Computed values

Within DD-PBE0 on HSE06 geometries, the gallium-tantalum pair (GaZr–TaZr) in monoclinic zirconium oxide in P2_1/c, no. 14 (charge -1, spin 1/2, about C1 symmetry, nucleus: Zr with 7 O at 2.04 to 2.28 Å, 3.42 Å from the atom with the most spin) (remark: hardly checked against measurements for such a metal; the isotropic part lacks core polarization) is found to have a ⁹¹Zr dipolar hyperfine term T (A∥ = a_iso + 2T) of 0.60 MHz. Within DD-PBE0 on HSE06 geometries, the strontium-titanium pair (SrHf–TiHf) in hafnium zirconate in Pc, no. 7 (polar orthorhombic phase, Hf and Zr in alternate (001) planes, charge -1, spin 1/2, about C1 symmetry, nucleus: Zr with 7 O at 2.02 to 2.40 Å, 2.1 Å from the atom with the most spin) (remark: this charge is never the stable one; the isotropic part lacks core polarization) is found to have a ⁹¹Zr dipolar hyperfine term T (A∥ = a_iso + 2T) of 0.81 MHz.